First-principles data

Within DFT (r2SCAN), an O atom (bonded to 1 Ga and 2 Zn; 3.34 Å from the defect) at an O vacancy (charge 0; the missing O was bonded to 1 Ga and 3 Zn; nearest metals Zn at 1.4 Å, Ga at 1.7 Å, Zn at 2.5 Å, Zn at 2.7 Å and Zn at 2.8 Å) in a-Ga-Zn-O (cation ratio Ga:Zn = 1:2) (remark: such values missed their lab check; a learned potential made the glass) is found to have a C_Q(¹⁷O) of 4.89 MHz and a η_Q of 0.14.